[r²SCAN] MoZn₃ (P6₃/mmc): Mo 4d electron count per atom (filled states) = 6.3, barycentre of the filled part of the Mo 4d band referenced to the Fermi energy = -1.95 eV, Zn 3d electron count per atom (filled states) = 10, barycentre of the filled part of the Zn 3d band referenced to the Fermi energy = -7.42 eV
[r2SCAN+U] BaSr3Co4O12 (P1): Ba 5p electron count per atom (filled states) = 5.9, mean energy of the filled barium 5p states measured from the valence band edge = -10.26 eV, Co 3d electron count per atom (filled states) = 6.9, mean energy of the filled cobalt 3d states measured from the valence band edge = -3.29 eV, O 2p electron count per atom (filled states) = 5.0, mean energy of the filled oxygen 2p states measured from the valence band edge = -2.28 eV
[r²SCAN] CrPt₆Sn (P4/mmm): Sn 5p electron count per atom (filled states) = 2.5, barycentre of the filled part of the Sn 5p band referenced to the Fermi energy = -5.27 eV
[r²SCAN] Ti5CuSb3 (P63/mcm): Sb 5p electron count per atom (filled states) = 3.7, barycentre of the filled part of the Sb 5p band referenced to the Fermi energy = -3.96 eV
[r²SCAN] Sc3Ni3Zn (Cmcm): Sc 3d electron count per atom (filled states) = 1.9, barycentre of the filled part of the Sc 3d band referenced to the Fermi energy = -1.99 eV, Ni 3d electron count per atom (filled states) = 8.9, barycentre of the filled part of the Ni 3d band referenced to the Fermi energy = -2.21 eV, Zn 3d electron count per atom (filled states) = 9.9, barycentre of the filled part of the Zn 3d band referenced to the Fermi energy = -7.35 eV
[r2SCAN+rVV10] C₈HF₇N₂ (P3₂): F 2p electron count per atom (filled states) = 5.2, mean energy of the filled fluorine 2p states measured from the valence band edge = -6.07 eV
[r2SCAN+rVV10] KTl₂TbCl₆ (P2₁/c): K 3p electron count per atom (filled states) = 6.0, mean energy of the filled potassium 3p states measured from the valence band edge = -11.57 eV, Tl 6s electron count per atom (filled states) = 2.0, mean energy of the filled thallium 6s states measured from the valence band edge = -2.69 eV, Tl 6p electron count per atom (filled states) = 0.7, Tb 5d electron count per atom (filled states) = 1.6
[r²SCAN] MgGaSn (I4mm): Ga 4s electron count per atom (filled states) = 1.5, barycentre of the filled part of the Ga 4s band referenced to the Fermi energy = -5.45 eV, Ga 4p electron count per atom (filled states) = 2.2, barycentre of the filled part of the Ga 4p band referenced to the Fermi energy = -3.53 eV, Sn 5s electron count per atom (filled states) = 1.6, barycentre of the filled part of the Sn 5s band referenced to the Fermi energy = -6.75 eV
[r²SCAN] BaAlNpO₆ (P312): Np 5f electron count per atom (filled states) = 3.5, mean energy of the filled neptunium 5f states measured from the valence band edge = -1.93 eV, O 2p electron count per atom (filled states) = 4.7, mean energy of the filled oxygen 2p states measured from the valence band edge = -2.17 eV
[r²SCAN] Pt₇BiSb₂ (I4/mmm): Sb 5s electron count per atom (filled states) = 1.6, barycentre of the filled part of the Sb 5s band referenced to the Fermi energy = -10.66 eV, Sb 5p electron count per atom (filled states) = 3.2, barycentre of the filled part of the Sb 5p band referenced to the Fermi energy = -5.09 eV
[r²SCAN] Ti₂VZnN (P4/mmm): Ti 3d electron count per atom (filled states) = 2.9, barycentre of the filled part of the Ti 3d band referenced to the Fermi energy = -2.15 eV, V 3d electron count per atom (filled states) = 3.9, barycentre of the filled part of the V 3d band referenced to the Fermi energy = -1.99 eV, Zn 3d electron count per atom (filled states) = 9.9, barycentre of the filled part of the Zn 3d band referenced to the Fermi energy = -7.29 eV
[r²SCAN] Ba₃Pd₃Ga₈ (Immm): Ba 5p electron count per atom (filled states) = 5.9, barycentre of the filled part of the Ba 5p band referenced to the Fermi energy = -13.67 eV, Pd 4d electron count per atom (filled states) = 9.4, barycentre of the filled part of the Pd 4d band referenced to the Fermi energy = -3.17 eV, Ga 4s electron count per atom (filled states) = 1.2, barycentre of the filled part of the Ga 4s band referenced to the Fermi energy = -6.24 eV
[r²SCAN] NaHg₂AcF₈ (P2/m): Hg 5d electron count per atom (filled states) = 9.9, mean energy of the filled mercury 5d states measured from the valence band edge = -3.47 eV, Ac 6d electron count per atom (filled states) = 0.9, mean energy of the filled actinium 6d states measured from the valence band edge = -2.87 eV, Ac 5f electron count per atom (filled states) = 0.4, mean energy of the filled actinium 5f states measured from the valence band edge = -2.41 eV
[r2SCAN+rVV10] CsCu₂Sc₃Te₆ (C2/m): Te 5s electron count per atom (filled states) = 1.8, mean energy of the filled tellurium 5s states measured from the valence band edge = -11.46 eV, Te 5p electron count per atom (filled states) = 4.7, mean energy of the filled tellurium 5p states measured from the valence band edge = -2.99 eV
[r²SCAN] Ba₂Ga₂SiO₇ (P2₁): Si 3p electron count per atom (filled states) = 0.9, mean energy of the filled silicon 3p states measured from the valence band edge = -3.99 eV, O 2p electron count per atom (filled states) = 5.1, mean energy of the filled oxygen 2p states measured from the valence band edge = -2.12 eV
[r²SCAN] La₃CuGa (P2₁/m): Ga 4s electron count per atom (filled states) = 1.2, barycentre of the filled part of the Ga 4s band referenced to the Fermi energy = -6.05 eV, Ga 4p electron count per atom (filled states) = 2.1, barycentre of the filled part of the Ga 4p band referenced to the Fermi energy = -1.49 eV
[r²SCAN] HgAl₂S₄ (Fd3̄m): Hg 5d electron count per atom (filled states) = 9.9, mean energy of the filled mercury 5d states measured from the valence band edge = -6.28 eV, Al 3p electron count per atom (filled states) = 1.7, S 3p electron count per atom (filled states) = 4.8, mean energy of the filled sulfur 3p states measured from the valence band edge = -2.57 eV
[r²SCAN] YTaRh₂Sb₂ (Pmn2₁): Y 4d electron count per atom (filled states) = 2.2, mean energy of the filled yttrium 4d states measured from the valence band edge = -2.35 eV, Ta 5d electron count per atom (filled states) = 3.8, mean energy of the filled tantalum 5d states measured from the valence band edge = -2.61 eV, Rh 4d electron count per atom (filled states) = 8.4, mean energy of the filled rhodium 4d states measured from the valence band edge = -2.93 eV
[r2SCAN+rVV10] C₂₀H₁₂FIO₂S (P1̄): S 3p electron count per atom (filled states) = 2.7, mean energy of the filled sulfur 3p states measured from the valence band edge = -5.56 eV, I 5p electron count per atom (filled states) = 5.0, mean energy of the filled iodine 5p states measured from the valence band edge = -1.73 eV, F 2p electron count per atom (filled states) = 5.2, mean energy of the filled fluorine 2p states measured from the valence band edge = -6.14 eV
[r²SCAN] KCuO₂ (Cmcm): K 3p electron count per atom (filled states) = 6.0, mean energy of the filled potassium 3p states measured from the valence band edge = -12.22 eV, Cu 3d electron count per atom (filled states) = 9.0, mean energy of the filled copper 3d states measured from the valence band edge = -3.10 eV, O 2p electron count per atom (filled states) = 5.0, mean energy of the filled oxygen 2p states measured from the valence band edge = -2.52 eV
[r²SCAN] AgAu₅Bi (P4/mmm): Ag 4d electron count per atom (filled states) = 9.9, barycentre of the filled part of the Ag 4d band referenced to the Fermi energy = -4.55 eV, Au 5d electron count per atom (filled states) = 9.7, barycentre of the filled part of the Au 5d band referenced to the Fermi energy = -4.31 eV, Bi 6s electron count per atom (filled states) = 1.9, barycentre of the filled part of the Bi 6s band referenced to the Fermi energy = -11.03 eV
[r²SCAN] CaLa₃Ru (Pmmm): La 5d electron count per atom (filled states) = 2.2, barycentre of the filled part of the La 5d band referenced to the Fermi energy = -1.48 eV, La 4f electron count per atom (filled states) = 0.2, barycentre of the filled part of the La 4f band referenced to the Fermi energy = -1.66 eV, Ru 4d electron count per atom (filled states) = 7.4, barycentre of the filled part of the Ru 4d band referenced to the Fermi energy = -2.29 eV
[r²SCAN] Cs₂CuH₄F₁₀ (P2₁/c): F 2p electron count per atom (filled states) = 5.6, mean energy of the filled fluorine 2p states measured from the valence band edge = -2.06 eV
[r²SCAN] BaRuZnP (P4/nmm): Ba 5p electron count per atom (filled states) = 6.0, barycentre of the filled part of the Ba 5p band referenced to the Fermi energy = -14.11 eV, Ru 4d electron count per atom (filled states) = 7.6, barycentre of the filled part of the Ru 4d band referenced to the Fermi energy = -2.87 eV, Zn 3d electron count per atom (filled states) = 10, barycentre of the filled part of the Zn 3d band referenced to the Fermi energy = -7.20 eV